DFT results

* gaseous MnCp(CO)(NCMe), name: (acetonitrile)(carbonyl)(cyclopentadienyl)manganese: ωB97X-D3(BJ) (remark: a ground state's spin is unsure) shortest Mn-C distance (center to ligand) 1.785 Å, longest Mn-C distance (center to ligand) 2.218 Å, Mn-N distance 1.966 Å, C-Mn-Cp angle 128 degrees, C-Mn-N angle 99 degrees, Cp-Mn-N angle 133 degrees